DFT results

Task: estimate the HSE06 result for the Ni$_2$CuIn$_2$(10$\bar{1}$0) surface (P$\bar{3}$m1) (10.7 Å thick).
Answer: DOS within ~0.2 eV of E$_F$ 0.344 states/eV per atom

Task: estimate the LDA result for the HfZr$_2$Ga$_2$(100) surface (P4/mbm) (10.8 Å thick).
Answer: DOS within ~0.2 eV of E$_F$ 1.281 states/eV per atom

Task: estimate the PBEsol result for ScZrS (P4/nmm).
Answer: DOS within ~0.2 eV of E$_F$ 0.675 states/eV per atom

Q: What does r²SCAN+rVV10 give for SrCa$_2$Zn$_3$ (P4/mmm)?
A: The DOS within ~0.2 eV of E$_F$ is 0.676 states/eV per atom.

Q: What does r2SCAN give for the ZrPo(10$\bar{1}$0) surface (P6$_3$/mmc) (13.0 Å thick)?
A: The DOS within ~0.2 eV of E$_F$ is 0.329 states/eV per atom.

Task: estimate the r2SCAN result for a slab cut parallel to the (010) plane of Sc$_3$In$_2$Se$_6$ (approximately 12 Å thick, indexed in the ordered unit cell, with Al on the outermost In sites).
Answer: DOS within ~0.2 eV of E$_F$ 0.268 states/eV per atom

Q: What does mBEEF give for Ti$_3$RhPt$_2$ (P4/mmm)?
A: The DOS within ~0.2 eV of E$_F$ is 1.057 states/eV per atom.

Q: What does PBEsol give for the (100) surface of PdZrAs2 (P4/nmm) (3.9 Å film) (remark: doubtful)?
A: The DOS within ~0.2 eV of E$_F$ is 0.390 states/eV per atom.